1. Hf2Ti2S7Se (space group Cm): PET-MAD-S 1.6 (machine-learned potential) GH 29.64 GPa, Young's modulus (Voigt–Reuss–Hill average) 73.54 GPa, VRH Poisson's ratio 0.240, longitudinal wave speed cL in a polycrystal 4.237 km s⁻¹, polycrystalline shear wave velocity 2.477 km s⁻¹, Debye temperature from elastic constants 293.4 K
2. wurtzite AlP (space group P63mc): GFN1-xTB (tight binding) atomic volume 21.5 Å³ per atom
3. ordered Hf₀.₅Ti₀.₅STe₀.₂₅Se₀.₇₅, ultrathin sheet: r2SCAN (remark: doubtful) ionization potential 5.62 eV
4. orthorhombic CaS₃ (space group Pmm2, no. 25), at 1 GPa: LAK (remark: doubtful: the k-mesh, or the interpolation on it, may be too coarse) atomic volume 21.7 Å³ per atom